DFT results

When an unsupported (111) nanosheet comprising 5 cationic layers of c-HfO2 (Fm-3m) (double-sided HF adsorption, 1 per side per 44 Å² cell) is calculated with PBEsol on r2SCAN+rVV10 geometries (remark: not checked against measurements), the energy of the crystal that it was cut from relative to the bulk monoclinic (P21/c) phase is 203.4 meV per cation.